Calculated properties

| Compound | Space group | Case | Theory | Bond angle θ(O-N-O) [degrees] |
|---|---|---|---|---|
| rutile GeO2 | P42/mnm | Ga on Ge's site next to N on O's site, charge +4, C1 symmetry, atom: the defect's N, with 2 O as neighbours | r2SCAN meta-GGA | 114 |